{"compound": "orthorhombic Li3CoO4", "space_group": "Cmmm, orthorhombic", "system": "lattice parameters set to Li3IrO4 values", "method": "LAK", "largest spin moment on one atom [μB]": 1.523}